[DFT (r2SCAN)] Ca7Sn3O2 (Cmmm), (010) facet (remark: on (010), next to Ca and Sn, at a higher saddle than the lowest, with the bond at 2.25 Å): transition-state energy for splitting N2 in r2SCAN = 1.035 eV
[DFT (r2SCAN)] ZrSiTe (P4/nmm), (001) facet (remark: on (001), next to Te and Zr, at a higher saddle than the lowest, with the bond at 1.21 Å): transition-state energy for splitting N2 in r2SCAN = 4.380 eV
[DFT (r2SCAN)] Ra3Al5 (P63/mmc), (0001) surface (remark: on (0001), next to Al and Ra, at a higher saddle than the lowest, with the bond at 1.37 Å): transition-state energy for splitting N2 in r2SCAN = 0.345 eV
[DFT (r2SCAN)] CrB-type ScSi, (010) facet (remark: on (010), next to Sc, at a higher saddle than the lowest, with the bond at 1.28 Å): transition-state energy for splitting N2 in r2SCAN = 0.365 eV